{"compound": "ordered Sn0.5Ge0.5SSe", "system": "2D form", "method": "HSE06", "remark": "doubtful", "electron affinity (EA) [eV]": 5.15}
{"compound": "molybdenum disulphide (MoS2)", "system": "2D form, -0.8% uniaxial strain in its plane, at right angles to a shortest lattice vector", "method": "PBEsol", "electron affinity (EA) [eV]": 4.07}
{"compound": "Bi2Te2Se", "system": "2D form", "method": "PBEsol", "electron affinity (EA) [eV]": 4.59}
{"compound": "SnSSe", "system": "sheet", "method": "HSE06", "remark": "doubtful", "electron affinity (EA) [eV]": 5.13}